compound & method & Ga-Cl internuclear distance to the outgoing ligand in the undissociated reactant [Å] & Σ(Wiberg-Mayer bond orders) to the leaving ligand & inverse compliance constant of the breaking bond [N/m] & q$_{Bader}$(LG), reactant (LG = leaving group) [e] & bond snapping energy (electronic, unrelaxed fragments) [kJ mol⁻¹] \\
\hline
gas-phase reaction GaCl(NMe2)2 → Ga(NMe2)2 + Cl & PBE0-D3(BJ) & 2.145 & 0.93 & 225 & -0.62 & 455 \\